With PBEsol, we obtain for In2N5Sc3 (R-3m) (fixed Y2Sc3N5 cell) a calculated smallest direct gap of 1.169 eV.